α-quartz SiO2(10-10) with 7.6 vicinal silanols per nm², after adsorbing 4.6 HF per nm², removal of one surface atom as SiF4(g), surface area of 1.31 nm² per cell by RPBE//r2SCAN+rVV10 (remark: not checked against measurements; an upper bound) → lowest-energy removal cost among the sites examined, any ligands taken off the surface 2.37 eV
O/Si0.5Ge0.5(100)-p(2×2) (buckled dimers) at 3.3 O nm⁻², from the clean surface, removal of one surface atom as GeO(g), surface area of 1.23 nm² per cell by HSE06//r2SCAN+rVV10 (remark: not checked against measurements; a rebuilt layer, which a real surface needn't reach; an upper bound; one random arrangement of the alloy) → lowest-energy removal cost among the sites examined, any ligands taken off the surface 4.66 eV
initially unpassivated silicon (111), 2×2 adatom model with rest atoms, after adsorbing 5.2 bromine atoms per nm², removal of one surface atom as SiBr4(g), surface area of 1.53 nm² per cell by RPBE//r2SCAN+rVV10 (remark: not checked against measurements; a rebuilt layer, which a real surface needn't reach; an upper bound) → lowest-energy removal cost among the sites examined, any ligands taken off the surface 4.26 eV
pristine 4H-SiC(11-20) slab after HCl adsorption at 0.9 per nm², removal of one surface atom as SiCl(g), surface area of 1.07 nm² per cell by r2SCAN+rVV10 (remark: not checked against measurements; an upper bound) → lowest-energy removal cost among the sites examined, any ligands taken off the surface 8.97 eV
OH-terminated amorphous Al2O3 (restructured, HF uptake of 3.6 molecules nm⁻²), removal of one surface atom as H2O(g), surface area of 1.11 nm² per cell by RPBE//r2SCAN+rVV10 (remark: not checked against measurements; a rebuilt layer, which a real surface needn't reach; an upper bound; one patch of a glass that a learned potential made) → lowest-energy removal cost among the sites examined, any ligands taken off the surface 0.50 eV
initially bare Rh(111), after adsorbing 5.4 O per nm², removal of one surface atom as Rh(g), 0.75 nm² cell by r2SCAN+rVV10 (remark: not checked against measurements; an upper bound; r2SCAN+rVV10's magnetism here may be an artefact) → lowest-energy removal cost among the sites examined, any ligands taken off the surface 7.05 eV
originally adsorbate-free Ge(100) with buckled dimer rows in p(2×2) order, with 1.6 S nm⁻² added by adsorption, removal of one surface atom as Ge(g), surface area of 1.28 nm² per cell by rev-vdW-DF2//r2SCAN+rVV10 (remark: not checked against measurements; a rebuilt layer, which a real surface needn't reach; an upper bound) → lowest-energy removal cost among the sites examined, any ligands taken off the surface 4.21 eV
initially bare InP(110), after adsorbing 6.1 HCl per nm², removal of one surface atom as InCl3(g), 1.47 nm² cell by HSE06//r2SCAN+rVV10 (remark: not checked against measurements; a rebuilt layer, which a real surface needn't reach; an upper bound) → lowest-energy removal cost among the sites examined, any ligands taken off the surface 1.20 eV
initially bare Au(100), after adsorbing 8.9 I per nm², removal of one surface atom as AuI2(g), 1.34 nm² cell by r2SCAN+rVV10 (remark: not checked against measurements; a rebuilt layer, which a real surface needn't reach; an upper bound) → lowest-energy removal cost among the sites examined, any ligands taken off the surface 1.68 eV
AlN(0001) surface precovered with 3/4 ML NH2 and 1/4 ML NH3 atop Al, with 1.0 HCl per nm² then adsorbed, removal of one surface atom as NH3(g), surface area of 1.00 nm² per cell by rev-vdW-DF2//r2SCAN+rVV10 (remark: not checked against measurements; a rebuilt layer, which a real surface needn't reach; an upper bound; the polar slab has an unscreened field) → lowest-energy removal cost among the sites examined, any ligands taken off the surface 1.79 eV
initially bare Ru(10-10), after adsorbing 1.1 Br per nm², removal of one surface atom as Ru(g), 0.92 nm² cell by r2SCAN+rVV10 (remark: not checked against measurements; an upper bound; its electronic state is in doubt; r2SCAN+rVV10's magnetism here may be an artefact) → lowest-energy removal cost among the sites examined, any ligands taken off the surface 7.97 eV
Ta(110) + 3.3 O/nm² (adsorbed on the bare surface), removal of one surface atom as Ta(g), surface area of 0.92 nm² per cell by rev-vdW-DF2//r2SCAN+rVV10 (remark: not checked against measurements; an upper bound) → lowest-energy removal cost among the sites examined, any ligands taken off the surface 9.58 eV
GaN(0001) surface precovered with 3/4 ML NH2 and 1/4 ML NH3 atop Ga, with 1.9 HF per nm² then adsorbed, removal of one surface atom as NH3(g), surface area of 1.05 nm² per cell by HSE06//r2SCAN+rVV10 (remark: not checked against measurements; an upper bound; the polar slab has an unscreened field) → lowest-energy removal cost among the sites examined, any ligands taken off the surface 0.15 eV
diamond(111), with one H on each top C atom, after replacing 18.3 H per nm² by F, removal of one surface atom as CF4(g), surface area of 0.88 nm² per cell by rev-vdW-DF2//r2SCAN+rVV10 (remark: not checked against measurements; an upper bound; its electronic state is in doubt) → lowest-energy removal cost among the sites examined, any ligands taken off the surface 6.56 eV
HF/hydroxylated β-Ga2O3(010) (HF coverage 5.8 nm⁻², initial terminal OH 5.8 nm⁻², initial bridging OH 5.8 nm⁻²), removal of one surface atom as H2O(g), surface area of 1.37 nm² per cell by rev-vdW-DF2//r2SCAN+rVV10 (remark: not checked against measurements; an upper bound; the starting surface has a lower form) → lowest-energy removal cost among the sites examined, any ligands taken off the surface 0.89 eV
TiO2-terminated tetragonal SrTiO3 (001), originally clean, after adsorbing 2.5 HF per square nanometre, removal of one surface atom as H2O(g), surface area of 1.21 nm² per cell by rev-vdW-DF2//r2SCAN+rVV10 (remark: not checked against measurements; a rebuilt layer, which a real surface needn't reach; an upper bound) → lowest-energy removal cost among the sites examined, any ligands taken off the surface 1.24 eV
(10-10) face of beta-Si3N4, initially pristine, after hydrogen adsorption to a coverage of 9.1 atoms per nm², removal of one surface atom as NH3(g), surface area of 1.32 nm² per cell by HSE06//r2SCAN+rVV10 (remark: not checked against measurements; a rebuilt layer, which a real surface needn't reach; an upper bound) → lowest-energy removal cost among the sites examined, any ligands taken off the surface 6.40 eV
HBr/GeO2(110) (rutile, 3.7 molecules nm⁻² adsorbed on the clean surface), removal of one surface atom as H2O(g), surface area of 1.07 nm² per cell by RPBE//r2SCAN+rVV10 (remark: not checked against measurements; an upper bound; sensitive to the slab's thickness) → lowest-energy removal cost among the sites examined, any ligands taken off the surface 2.14 eV
formerly bare ZrN(100) after exchanging 7.2 N per nm² for O at 2 O per N, removal of one surface atom as NO(g), surface area of 0.84 nm² per cell by r2SCAN+rVV10 (remark: not checked against measurements; a rebuilt layer, which a real surface needn't reach; an upper bound) → lowest-energy removal cost among the sites examined, any ligands taken off the surface 10.99 eV
OH-terminated amorphous InGaZnO4 (restructured, HCl uptake of 6.9 molecules nm⁻²), removal of one surface atom as InCl3(g), surface area of 1.16 nm² per cell by r2SCAN+rVV10 (remark: not checked against measurements; a rebuilt layer, which a real surface needn't reach; an upper bound; one patch of a glass that a learned potential made) → lowest-energy removal cost among the sites examined, any ligands taken off the surface 3.74 eV
Ag(111) + 4.6 O/nm² (adsorbed on the bare surface), removal of one surface atom as AgO(g), surface area of 0.86 nm² per cell by rev-vdW-DF2//r2SCAN+rVV10 (remark: not checked against measurements; a rebuilt layer, which a real surface needn't reach; an upper bound) → lowest-energy removal cost among the sites examined, any ligands taken off the surface 4.15 eV
initially bare Nb(110), after adsorbing 26.1 O per nm², removal of one surface atom as NbO2(g), 0.92 nm² cell by r2SCAN+rVV10 (remark: not checked against measurements; a rebuilt layer, which a real surface needn't reach; an upper bound) → lowest-energy removal cost among the sites examined, any ligands taken off the surface 10.43 eV
initially bare cubic TaN(100), after adsorbing 20.8 F per nm², removal of one surface atom as TaF2(g), 0.77 nm² cell by r2SCAN+rVV10 (remark: not checked against measurements; a rebuilt layer, which a real surface needn't reach; an upper bound; r2SCAN+rVV10's magnetism here may be an artefact; the slab may be too thin; the starting surface has a lower form) → lowest-energy removal cost among the sites examined, any ligands taken off the surface 5.83 eV
formerly bare NbN(100) after exchanging 7.7 N per nm² for F at 3 F per N, removal of one surface atom as NbF5(g), surface area of 0.78 nm² per cell by RPBE//r2SCAN+rVV10 (remark: not checked against measurements; a rebuilt layer, which a real surface needn't reach; an upper bound; r2SCAN+rVV10's magnetism here may be an artefact; the slab may be too thin) → lowest-energy removal cost among the sites examined, any ligands taken off the surface 2.61 eV
H/GaAs(110) with 13.3 H atoms nm⁻² adsorbed on the originally clean surface, removal of one surface atom as GaH3(g), surface area of 1.35 nm² per cell by HSE06//r2SCAN+rVV10 (remark: not checked against measurements; a rebuilt layer, which a real surface needn't reach; an upper bound) → lowest-energy removal cost among the sites examined, any ligands taken off the surface 2.11 eV
MoS2 nanosheet one layer thick, carrying 2.9 H adatoms per square nanometre, removal of one surface atom as SH(g), surface area of 1.40 nm² per cell by rev-vdW-DF2//r2SCAN+rVV10 (remark: not checked against measurements; a rebuilt layer, which a real surface needn't reach; an upper bound) → lowest-energy removal cost among the sites examined, any ligands taken off the surface 0.91 eV
F-covered (7.7 per nm²) rearranged C54-TiSi2(001), starting from the bare surface, removal of one surface atom as Ti(g), surface area of 1.57 nm² per cell by RPBE//r2SCAN+rVV10 (remark: not checked against measurements; a rebuilt layer, which a real surface needn't reach; an upper bound) → lowest-energy removal cost among the sites examined, any ligands taken off the surface 6.58 eV